DFT results

crystal	space group	system	functional	remark	result
a parallel bilayer of GaSe-type InS on ZrSe2 with its upper layer shifted 5/12 of the cell's long diagonal from AbC CaaC stacking	-	sites lettered from the bottom, anions in capitals, strained to a common lattice, AbC AbbA is at 1/3	r2SCAN+rVV10	not checked against measurements	energy relative to AbC AbbA stacking 11.56 meV per unit cell; spacing of the atomic planes bounding the van der Waals gap 3.121 Å; potential step (top vacuum minus bottom vacuum) 7.2 mV
fluorinated monoclinic HfO2(001) surface with 7.6 bridging F atoms per nm²	-	C atom (bonded to 3 H and Si, and to Hf of the surface) of intact adsorbed SiMe3(NHSiMe3), coverage 0.95 per nm²	PBEsol ΔSCF on r2SCAN+rVV10 geometries	not checked against measurements; one of several forms of this termination; the surface is metastable, as it has a lower form	core-level C 1s binding-energy shift (relative to C bonded to 3 H and Si in gaseous SiMe3(NHSiMe3)) -0.09 eV
(0001) twin boundary in WC-type TaN	-	pulled along its normal at 0 K with the lateral lattice held, 16-site bicrystal 2.9 Å across at its narrowest with boundaries 11 Å apart, 520 eV cutoff	DFT (r2SCAN)	-	σ̄_lat at peak normal stress, tension positive 10.3 GPa; τb at peak σn 0.0 GPa
the reaction SiHCl3* → SiHCl2* + Cl* on Si-terminated tetragonal MoSi2(112) precovered with 8.1 CO per nm²	-	1.24 nm² cell	harmonic transition-state theory on optB88-vdW//rev-vdW-DF2	the same calculation in rev-vdW-DF2 missed its lab check on clean surfaces' barriers; the surface itself rearranges; the layer rearranges into a lower form than its reference; an adsorbed state may be short-lived; the layer has a lower arrangement that the search missed; the barrier may be too high, as the path starts above the reactants' lowest state; counts from the reactant's rearranged layer; the top may be too high, as its layer is in a higher form than the reactant's; may include a further rebuilding of the surface; a lower path, on which other bonds change too, may exist; may be too fast, as any rise to the separated fragments isn't counted	log10(kf/s⁻¹) at 200 °C -4.1; log10(kf/s⁻¹) at 300 °C -1.3; log10(kf/s⁻¹) at 400 °C 0.6
In-Ga-Zn oxide (amorphous, 1:3:6 metal atomic ratio)	-	Zn atom (bonded to 3 O and 1 H; to 5 O without the defect; 1.67 Å from the defect) at an O vacancy holding one H (charge -1; as H on metal; the missing O was bonded to 1 Ga and 3 Zn; nearest metals Zn at 1.7 Å, Ga at 1.8 Å, Zn at 2.1 Å, Zn at 2.1 Å and Ga at 3.4 Å)	HSE06 on r2SCAN geometries	such values missed their lab check; a learned potential made the glass; it may ionize in a larger cell; metals trap two of the electrons, and in HSE06 such forms are almost never as stable as charge +1	⁶⁷Zn quadrupole coupling constant (C_Q) 17.3 MHz
otherwise H-covered Si(110)	-	gain peak (mostly the symmetric Sn-H stretch of SnH3 bonded to Si) in the infrared difference spectrum (after less before, reacting groups only, field normal to the surface, 20 cm-1 line width) of the step SnH4(g) → SnH3* + H* (at two bonded surface atoms (bare Si and bare Si)), 1.3 nm² cell	r2SCAN+rVV10	the product may have lower forms	vibrational frequency in the harmonic approximation 1891 cm^-1
cubic SrTiO3	Pm-3m	Bi on Sr's site	DD-RSH-CAM	-	nearest-neighbour Bi–O distance, charge state +1 2.18 Å; off-center displacement of Bi (charge state +1) 0.50 Å
tetragonal P42/nmc Hf0.5Zr0.5O2 with Ga substituting 12.5% of the cation sites and charge-compensating vacancies on 3.12% of the O sites	-	clamped to the polar phase's (111) plane at -2% biaxial strain, in its own lowest orientation, one quasi-random Hf14Zr14Ga4O62 cell	DFT (r2SCAN)	the same calculation in r2SCAN+rVV10 missed its lab check; the monoclinic phase is strongly distorted; the tetragonal cell is distorted, and is tetragonal only on average	total energy referenced to the monoclinic film -18.4 meV per formula unit
In-Ga-Zn oxide (amorphous, 2:1:3 metal atomic ratio)	-	O atom (neighbours Zn at 1.98 Å (which has 4 O), Ga at 2.00 Å (5 O), Zn at 2.05 Å (4 O), In at 2.28 Å (6 O)), defect-free, quenched sample 6, 1 eV broadening, energy scale calibrated to ZnO's measured peak	r2SCAN with half a core hole	such values missed their lab check; a learned potential made the glass	oxygen K-edge XAS onset (0.25 Mb cross-section threshold) 532.26 eV; centroid energy of the O K-edge absorption spectrum between 528 and 548 eV 538.33 eV; energy of the 1st of 2 peaks in the oxygen K-edge X-ray absorption spectrum 535.9 eV; hν at the 2nd of 2 O K-edge absorption maxima 541.5 eV
hydroxylated hexagonal La2O3(0001) with a surface OH concentration of 10.0 × 10¹⁴ cm⁻²	-	Zr atom (in C6H17N2OZr; bonded to 2 N and O, and to 2 O of the surface) of the adsorbed product of the step O-Zr(NEtMe)3* + H2O → O-Zr(NEtMe)2(OH)* + HNEtMe (earlier: Zr(NEtMe)4 binds at O-H and loses NEtMe as HNEtMe), coverage 0.83 per nm²	PBEsol ΔSCF on r2SCAN+rVV10 geometries	its lab check passed, but had no case like this; one of several forms of this termination; the surface is metastable, as it has a lower form; its calibration, in a metal, may not carry over; the product may have lower forms; a little less sure, as it converged slowly; less sure for a transition metal in a compound	binding energy Eb of the zirconium 3d5/2 level with respect to the vacuum level of the surface without adsorbates (calibrated to one measured line) 184.08 eV
zinc on the hafnium site near the interface of a-HfO2 on a-InGa3Zn2O8	-	1.7 Å into the amorphous HfO2 from interface 1, at a site bonded to 6 O	hybrid DFT (HSE06)	one site in one model	net spin polarization N↑ − N↓ in charge state -2 0.00 Bohr magnetons; minimum bond length at the Zn atom (Zn–O bond), charge state -2 1.994 Å; Q(Zn) from IAO analysis, charge state -2 1.52 e
α-gallium(III) nitride	-	Zn(Ga)–Zn(Ga), charge 0, spin 1, about Cs symmetry, nucleus: Ga with 4 N at 1.92 to 1.95 Å, 3.7 Å from the atom with the most spin, mean of 2 alike	r2SCAN on HSE06 geometries	probably depends on the cell's size	CQ(⁶⁹Ga) -6.14 MHz; local spin population from Voronoi analysis -0.002 electrons
F⁻-mediated splitting of Si(OH)2F-GeH3 (SiGe model cluster) at its Si–Ge bond under aqueous conditions	-	3 further explicit waters, etchant at 1 mol/L, associative path	PBE0-D3(BJ)/SMD//B3LYP-D4	this method missed its lab check; ωB97M-V's barriers for Ge and SiGe are far above those from measured etch rates	Gibbs free energy barrier at 25 °C (largest rise from the reactants or any preceding minimum) 36.7 kJ/mol; log10 of the Eyring rate constant per bond (s⁻¹) at 25 °C and 1 M etchant 6.4
zinc blende ZnS	F-43m, no. 216	N(i) center, with the pure elements as reservoirs	rev-vdW-DF2 with HSE06 band edges	a lower state may be missing; not checked against measurements	formation energy ΔEf with the Fermi level at the center of the bandgap 3.67 eV; energetically most favorable charge state, Fermi level halfway between VBM and CBM 0.00 e
cobalt precursor CCTBA adsorbed on a clean palladium (111) surface	-	coverage 0.61 per nm², intact	r2SCAN+rVV10	partly dissociated, with a bond stretched by over 18%	surface preparation energy (distortion to the adsorption geometry) 0.28 eV; adsorbate strain energy (distortion/interaction analysis) 6.54 eV; interaction energy of the deformed adsorbate and surface -12.30 eV; nonlocal correlation contribution to the adsorption energy (dispersion) -1.57 eV
planar-constrained hexagonal h-Al0.75Sc0.25N with 8.33% of the cations replaced by Mg and 8.33% by Hf	-	stress-free, one quasi-random Al28Sc12Hf4Mg4N48 cell	r2SCAN+rVV10	-	effective coordination of Al atoms 4.4; mean bond length around Al 1.974 Å; effective coordination of Hf atoms 4.8; mean bond length around Hf 2.083 Å; effective coordination of Sc atoms 4.9; mean bond length around Sc 2.116 Å